Simulation summary

C2H14N2O16P4Sc2 (P2/c, no. 13) by r²SCAN+rVV10 -> E_f -1.73 eV per atom